Computed values

Q: What does EAM (force field) give for Zr4CoAu (I422) (+1.2% shear strain between [100] and [001])?
A: The energy difference ΔE with respect to the unstrained lattice is 0.307 meV/atom and the tangential stress is 0.403 GPa.

Task: estimate the PW91 result for α-lithium gallate (R-3m, No. 166) (-1% uniaxial strain along [0001]).
Answer: energy difference ΔE with respect to the unstrained lattice 0.585 meV/atom and uniaxial stress (tension positive) -2.002 GPa